Calculated properties

formula & symmetry & case & theory & remark & result & measured \\
\hline
ZnFe2O4 & Imma & - & hybrid DFT (HSE06) & - & density 5.398 g/cm³; mean distance to the nearest neighbour 1.933 Å; lattice constant a 5.939 Å; lattice constant b 5.917 Å; lattice constant c 8.441 Å; mean distance from the Zn site to its 6 nearest neighbours 2.095 Å & ZnFe2O4 (spinel, Fd-3m): density 5.33 g/cm³ (specific gravity) \\
MgGd$_{2}$FeO$_{6}$ & C2/m, #12 & P = 6 GPa & DFT (PBEsol) & - & density of states within about 0.2 eV of the Fermi level 0.518 states/eV per atom; spin polarisation near the Fermi level -100 %; largest spin moment on one atom 6.790 μB & - \\
Zn$_{6}$STe$_{5}$ & P3m1, #156 & biaxially strained by -1.5% in the (10$\bar{1}$0) plane & hybrid DFT (HSE06) & - & lattice constant c 20.64 Å; density 5.458 g/cm³; mean distance to the nearest neighbour 2.559 Å; shortest distance from Zn to its first shell of neighbours 2.333 Å; longest distance from Zn to its first shell of neighbours 2.640 Å; strain normal to the (10-10) plane 1.187 % & - \\
Fe$_{6}$InGe & P4/mmm, #123 & - & MACE-MPA-0 (machine-learned potential) & - & lowest optical phonon at the zone centre (negative if imaginary) 110.8 cm⁻¹ & - \\
Co$_{4}$CuIn$_{5}$ & P4/mmm, #123 & - & PBEsol+SOC & - & computed band gap 0.00 eV & - \\
zinc zirconate & Pnma, #62 & - & rigid-ion Morse (force field) & - & bulk modulus 117 GPa & - \\
In$_{4}$GeP$_{2}$Te & I$\bar{4}$2m, #121 & - & LAK & - & mean electron effective mass 0.06 m_e & - \\
Hf6SnBi2 & P-62c & - & DFT (PBEsol) & - & formation energy -0.17 eV/atom & - \\
In$_{5}$Ga$_{2}$NSb$_{6}$ & R3m, #160 & - & PET-OMat-S (machine-learned potential) & - & lowest optical phonon at the zone centre (negative if imaginary) 13.40 cm⁻¹ & - \\
In$_{5}$Ga$_{3}$Se$_{7}$S & P3m1, #156 & P = 0.5 GPa & HSE06+D3 & - & change in volume -2.088 % & - \\
Ti$_{4}$AuIn$_{3}$ & P4/mmm, #123 & - & r²SCAN+SOC & - & volume 18.3 Å³/atom & - \\
Sr$_{2}$RuMnO$_{6}$ & I4/m, #87 & - & CHGNet 0.3.0 (machine-learned potential) & not the ground state & volume 12.5 Å³/atom & - \\
Zn$_{2}$Hg$_{2}$SSe$_{3}$ & P$\bar{4}$2$_{1}$m, #113 & - & DFT (r2SCAN) & - & hole mass (harmonic mean over directions) 0.129 m_e; median energy of the optical transitions 4.177 eV & - \\
Ti$_{8}$InC$_{4}$ & I4/m, #87 & - & DFT (PBEsol) & - & volume 13.4 Å³/atom & - \\
α-rhombohedral boron & - & biaxially strained by +2.4% in the (11$\bar{2}$0) plane & optB88-vdW & - & mean electron effective mass 0.63 m_e & unstrained B (β-rhombohedral, R-3m): electron mass 4.5 m_e \\
SrCd$_{2}$YTe$_{4}$ & P2/m, #10 & - & DFT (PBEsol) & - & volume 30.6 Å³/atom & - \\